First-principles data

| Crystal | Symmetry | Case | Functional | Remark | Result |
|---|---|---|---|---|---|
| an isolated pair of neutral Cs and W atoms | - | lowest electronic state found, the interaction energy over the bare nuclei's repulsion | scalar-relativistic r2SCAN | not checked against measurements | ratio of the interatomic potential to the unscreened nuclear Coulomb repulsion at 0.9 Å 0.00771; ratio of the interatomic potential to the unscreened nuclear Coulomb repulsion at 1 Å 0.00549; ratio of the interatomic potential to the unscreened nuclear Coulomb repulsion at 1.1 Å 0.00394 |
| Si(100)-(2×1), with one H on each dimer atom | - | butanal adsorbed, 1.18 nm² cell | optB88-vdW//r2SCAN+rVV10 | not checked against measurements | energy of molecular adsorption, with negative values meaning bound -0.46 eV |
| gaseous PHF2 | - | name: difluorophosphine | binary-encounter-Bethe (BEB) theory on Hartree-Fock orbitals with an ωB97M-V threshold | not checked against measurements | peak value of the total electron ionisation cross-section Q_ion 4.96 Å²; electron energy at which the ionization cross section peaks 97 eV |
| amorphous SiO₂ surface bearing 4.1 OH groups per nm² | - | reaction CF3COOH → O2CCF3* + H* (opening one of the surface's Si-O bonds), supercell area of 1.45 nm² | rev-vdW-DF2//r2SCAN+rVV10 | not checked against measurements; one patch of a glass that a learned potential made; the slab has a lower form | reaction energy with the products still adsorbed and the surface annealed, referenced to the separated reactants -0.44 eV |
| tetragonal (P42/nmc) Hf₀.₅Zr₀.₅O₂:Mg with Mg at a cation-site fraction of 3.12% and compensating V_O at an O-site fraction of 1.56% | - | in-plane lattice fixed to the polar phase's (111) plane at +1% biaxial strain, most stable orientation of this phase, one Zr₁₆Hf₁₅MgO₆₃ special quasirandom structure | r2SCAN+rVV10 | not checked against measurements; the tetragonal cell is distorted, and is tetragonal only on average | short lattice constant of the pseudocubic cell 5.071 Å; second-longest pseudocubic lattice parameter 5.085 Å; maximum pseudocubic lattice parameter 5.189 Å |
| t-phase (P42/nmc) ZrO₂ with Mo dopants on 6.25% and compensating vacancies on 3.12% of the cation sublattice | - | cell and ions relaxed to zero stress, single Zr₂₉Mo₂O₆₄ SQS cell | r2SCAN+rVV10 | this method missed its lab check | E − E_Pca2_1 -2.0 meV per formula unit |
| a free-standing (100) film of 6 cation layers cut from antipolar orthorhombic (Pbca) HfO2 | - | indexed on a 10.0 × 5.2 × 5.0 Å cell, 1×2 cell, bare | r2SCAN+rVV10 | not checked against measurements | bond length averaged over cation layer 1 as counted from each of the two surfaces 2.050 Å; bond length averaged over cation layer 2 as counted from each of the two surfaces 2.128 Å; bond length averaged over cation layer 3 as counted from each of the two surfaces 2.133 Å |
| In_Al defect 2.7 Å beneath the Al-terminated (110) surface of γ-TiAl | - | (hkl) based on the 4-atom cell | r2SCAN+rVV10 on rescaled rev-vdW-DF2 geometries | the same calculation in rev-vdW-DF2 missed its lab check on pure metals; the slab may have a lower magnetic state | In-on-Al defect formation energy E_f (chemical potentials: gas-phase InH₃ − 3/2 H₂ for In, elemental solid for Al) -1.54 eV; solute segregation energy (zero at the corresponding site 5.5 Å deep, negative where this site is more stable) -0.01 eV |
| bare C54-TiSi2(001) | - | surface Ti atom (bonded to 7 Si, and to N of the adsorbate; level with the adsorbate-free surface's top heavy atom) beside intact adsorbed aniline, coverage 0.64 per nm² | RPBE ΔSCF on r2SCAN+rVV10 geometries | its lab check passed, but had no case like this; the thin slab distorts; the surface is metastable, as it has a lower form; a bond of the surface opens | Ti 2p3/2 relative binding energy (substrate line set to zero) 0.52 eV |
| silicon-doped HfO₂ in the polar Pca2_1 phase, Si on 6.25% of cation sites | - | biaxially strained (0%) (111) film, single Hf₃₀Si₂O₆₄ SQS, coherent polarization reversal, O-crossing path through Pbcm (cation planes traversed) | r2SCAN+rVV10 | not checked against measurements | barrier height for polarization switching 194.6 meV per formula unit; ΔE between final and initial polarization states, E_final − E_initial, with dopants kept on their original sites 0.1 meV per formula unit; ½ΔP on switching, c-axis component 81.0 μC/cm²; out-of-plane component of the spontaneous polarization (P_s) 47.5 μC/cm² |
| WSi₂ | I4/mmm | suspended 0.63 nm diameter [001]-oriented nanowire, longitudinal transport at 300 K, one 18-atom W₆Si₁₂ unit per period | DFT (r2SCAN) | not checked against measurements | ballistic conductance G_b 2.92 G₀; ballistic conductance normalised to cross-sectional area 0.730 ×10¹⁵ S/m²; (G_bal/A)/(G_bal/A)_bulk 5.42; conductivity relative to bulk at the same constant relaxation time 2.76 |
| surface-bound MoO₂(acac) on Mo(110) | - | acac: acetylacetonate | RPBE//rev-vdW-DF2 | the same calculation in rev-vdW-DF2 missed its lab check | formation energy referenced to solid Mo and gas-phase CH₄, H₂O and H₂ 4.22 eV |
| ZnEt2 adsorbed on Ir(111), with a quarter layer of O in fcc hollows (2×2) | - | coverage 0.98 per nm², reacted: split into ZnC2H5 (on Ir) and C2H5 (on Ir), 1 Zn-C bond opened | r2SCAN+rVV10 | - | QTAIM net charge on the adsorbate's original atoms 0.37 e; ΔΦ_ads -0.54 eV |
| amorphous InGaZnO4 (cooled at 270 K/ps) | - | Ga atom (bonded to 4 O; 3.56 Å from the defect) at interstitial H (charge +1; as a hydroxyl; nearest metals Ga at 2.3 Å, Zn at 2.5 Å, Zn at 2.6 Å, Ga at 2.6 Å and Zn at 2.8 Å) | DFT (r2SCAN) | not checked against measurements; a learned potential made the glass; includes a lasting rearrangement of the glass; without the cell's charged background, about 0.2 eV higher per unit of positive charge; with the core hole its sign may differ | ΔE_B(Ga 1s, initial state) with respect to the pristine-film Ga average 0.13 eV; initial-state Ga 1s core-level binding energy shift relative to the same atom in the defect-free structure 0.41 eV |
| isolated Na⁰–Ta⁰ atom pair | - | energy: CM frame, scattering: classical, potential: repulsive part, state: lowest found | scalar-relativistic MP2 | not checked against measurements; less sure, as one determinant describes the pair poorly | diffusion cross-section Q⁽¹⁾ at E = 100 eV 3.58 Å²; diffusion cross-section Q⁽¹⁾ at E = 300 eV 2.07 Å²; diffusion cross-section Q⁽¹⁾ at E = 1000 eV 1.07 Å²; diffusion cross-section Q⁽¹⁾ at E = 3000 eV 0.540 Å² |
| CH₂NH(ads) on CoSi₂(110) with Co/Si termination | - | - | rev-vdW-DF2 | - | change in zero-point vibrational energy (ZPVE) upon adsorption 0.06 eV; q_ads (Bader) -1.28 e; work function change upon adsorption at one adsorbate per 1.21 nm² -0.40 eV; highest unscaled harmonic adsorbate frequency ω_max 3426 cm-1 |
| V_O plus 2 N replacing 2 neighboring O, near the a-HfO₂/a-InGaZn₄O₇ heterointerface | - | 0.6 Å from interface 1 on the amorphous InGaZn₄O₇ side | DFT (r2SCAN) | one site in one model; one charge is only metastable; the glass itself may hold the carrier; the defect moves or rebonds away from this site; includes a wider rearrangement of the stack; the same calculation in HSE06 missed its lab check | ε(+2/+1) − E_VBM, a-InGaZn₄O₇ 1.95 eV; ε(+2/0) − E_VBM, a-InGaZn₄O₇ 1.34 eV |
| layered hexagonal (held flat) GaN with In on 33.3% of the cation sites | - | clamped to the wurtzite phase's (0001) plane at +2% biaxial strain, one quasi-random Ga32In16N48 cell | DFT-PBEsol | not checked against measurements | cell parameter a 3.365 Å; cell parameter c 5.058 Å |
| the gas-phase dissociation SOF⁺ → SO⁺ + F | - | - | ωB97M-V//ωB97X-D3(BJ) | not checked against measurements | ΔE of dissociation at 0 K 4.26 eV |
| gas-phase dissociative ionization e⁻ + In(allyl)2 → In(allyl) + allyl⁺ + 2 e⁻ | - | - | r2SCAN-D4//ωB97X-D3(BJ) | not checked against measurements; a structure keeps a stray imaginary mode | thermochemical threshold at 0 K 8.52 eV |
| amorphous In-Ga-Zn oxide (In:Ga:Zn = 3:1:1) | - | In atom (bonded to 5 O; 2.63 Å from the defect) at an O vacancy (charge +2; the missing O was bonded to 2 In and 1 Zn; nearest metals In at 2.6 Å, In at 2.6 Å, Zn at 2.9 Å, Ga at 3.1 Å and In at 3.5 Å) | HSE06 on r2SCAN geometries | such values missed their lab check, which had only other elements; a learned potential made the glass; includes a lasting rearrangement of the glass | QCC C_Q for In-115 434 MHz |
| 0.781 at.% B-substituted Si (Fd-3m, impurity density 3.9×10²⁰ cm⁻³) | - | periodic dopants in charge state q = 0, undoped lattice parameters from r2SCAN, w/o SOC | DFT (r2SCAN) | the same calculation in HSE06 missed its lab check | optical m* (undoped host, RBA, same hole density p) 0.343 m_0; rigid-band unscreened plasma energy of the pristine host at equal hole density 1.25 eV |
| hydrogenated amorphous SiC with 42 atomic percent hydrogen (simulated as Si₄₀C₄₄H₆₀) | - | one Ne atom | transition-state theory on r2SCAN on r2SCAN+rVV10 geometries | not checked against measurements; the glass is a bond-switching model; uncertain by an order of magnitude or more; a real film may be far more permeable | dilute-gas permeability at 25 °C (log10 of the value in mol/(m s Pa), median of 5 cells) -30.4; dilute-gas permeability at 200 °C (log10 of the value in mol/(m s Pa), median of 5 cells) -24.3; dilute-gas permeability at 400 °C (log10 of the value in mol/(m s Pa), median of 5 cells) -21.2 |
| monoclinic ZrO2 | P21/c | Os on Zr's site, net spin 1 μB at charge -1 and 0 μB at charge -2 | DFT (r2SCAN) | this method missed its lab check | (−1/−2) CTL above the VBM 3.62 eV; (−1/−2) CTL below the CBM 0.53 eV |
| polar Pca2₁ phase of Hf₀.₅Zr₀.₅O₂ with 6.25 cat.% In and 6.25 cat.% Ta | - | cell relaxed to zero stress, single Hf₁₄Zr₁₄In₂Ta₂O₆₄ SQS, all units switched together via the tetragonal structure | r2SCAN+rVV10 | - | average volume per cation in the transition-state structure 33.58 Å^3; calculated band-gap energy (at the transition state) 4.32 eV |
| Ti in place of one Si atom 0.3 Å below the Ni/Si-terminated NiSi(111) surface | - | axes b < a < c, Ti relaxes off the site | RPBE on rescaled rev-vdW-DF2 geometries | the same calculation in rev-vdW-DF2 missed its lab check on pure metals | ΔE_sub (Ti from Ti(s), Si to Si(s)) 0.01 eV; solute segregation energy (zero at the corresponding site 4.9 Å deep, negative where this site is more stable) -0.49 eV |
| isolated Na⁰–Ca⁰ atom pair | - | lowest-lying state found, central collision (b = 0), energy in the centre-of-mass frame | scalar-relativistic r2SCAN | not checked against measurements | minimum interatomic separation R_min in a collision at 1000 eV 0.4061 Å; minimum interatomic separation R_min in a collision at 3000 eV 0.2467 Å |
| reaction AlH3(N(CH3)3)* → AlH3* + N(CH3)3* on Al/Ni-terminated NiAl(110) precovered with 12.8 Al per nm² | - | A = 0.94 nm² | harmonic transition-state theory on rev-vdW-DF2 | this method missed its lab check on clean surfaces' barriers; only an estimate, as no saddle converged; may be too fast, as any rise to the separated fragments isn't counted | log10 k_fwd (s⁻¹) at 200 °C 8.7; log10 k_fwd (s⁻¹) at 300 °C 9.7; log10 k_fwd (s⁻¹) at 400 °C 10.4; log10 of the reactive sticking probability at 300 °C 0.0 |
| SiBr2N(CH3)2 adsorbed on Si-terminated NbSi2(10-12) | - | - | RPBE//rev-vdW-DF2 | the same calculation in rev-vdW-DF2 missed its lab check; some starts fell apart, so it may be short-lived | formation energy referenced to gas-phase CH₄, NH₃, SiH₄, HBr and H₂ 0.17 eV |
| beta-Si₃N₄ (0001) with 6.0 OH and 6.0 NH groups per nm² | - | reaction O-H* + Mo(NMe2)4 → O-Mo(NMe2)3* + HNMe2 (Mo(NMe2)4 = tetrakis(dimethylamido)molybdenum), at a gas pressure of 10 Pa, in a 1.50 nm² simulation cell | transition-state theory on rev-vdW-DF2//r2SCAN+rVV10 | this method missed its lab check on sticking probabilities; from a constrained structure, not a true saddle; the slab has a lower form; with estimated vibrations | Arrhenius activation energy referenced to the adsorbed state at 250 °C 0.61 eV; log10 of the surface reaction rate constant relative to the adsorbed state, k in s⁻¹, T = 250 °C 4.0; log10 of the reactive sticking coefficient at 250 °C -6.9 |
| the gas-phase dissociation AlH2(OH)⁻ → AlH2 + OH⁻ | - | - | ωB97M-V//ωB97X-D3(BJ) | not checked against measurements; the ion is at best metastable | ΔE of dissociation at 0 K 3.83 eV |
| amorphous Al₂O₃ surface bearing 7.2 OH groups per nm² | - | reaction [C5H7O2]* + Ru(EtCp)2 → EtCp* + [C5H7O2]Ru(EtCp)* (Ru(EtCp)2 = bis(ethylcyclopentadienyl)ruthenium) at a full inhibitor layer of acetylacetone (enol) (bound by Hacac + OH* → C5H7O2* + H2O; 3.6 per nm²), less one molecule per cell,, at a gas pressure of 10 Pa, in a 1.11 nm² simulation cell | transition-state theory on r2SCAN+rVV10 | not checked against measurements; from a constrained structure, not a true saddle; one patch of a glass that a learned potential made; the slab has a lower form; with estimated vibrations | log10 of the prefactor of the reaction from the adsorbed state in s⁻¹ at 250 °C 11.9; log10 of the surface reaction rate constant relative to the adsorbed state, k in s⁻¹, T = 250 °C -46.5 |